We ran DD-PBE0 on HSE06 geometries on a zirconium-for-aluminum substitution next to a nitrogen vacancy defect (ZrAl–VN) in w-AlN (charge -1, spin 1/2, about Cs symmetry, nucleus: Al with 3 N at 1.91 to 1.95 Å, 2.75 Å from the atom with the most spin) (remark: the isotropic part lacks core polarization) and found that its ²⁷Al isotropic hyperfine coupling constant is -45.4 MHz and its b(²⁷Al) = (A<sub>∥</sub> − A<sub>iso</sub>)/2 is -2.51 MHz.

We ran r2SCAN on HSE06 geometries on Ca on Al's site next to Cl on O's site in alpha-Al2O3 in R-3c (charge +1, spin 1/2, about C1 symmetry, nucleus: Al with 6 O at 1.85 to 1.97 Å, 1.87 Å from the atom with the most spin) (remark: the isotropic part lacks core polarization) and found that its ²⁷Al isotropic hyperfine coupling constant is -11.7 MHz and its b(²⁷Al) = (A<sub>∥</sub> − A<sub>iso</sub>)/2 is 0.68 MHz.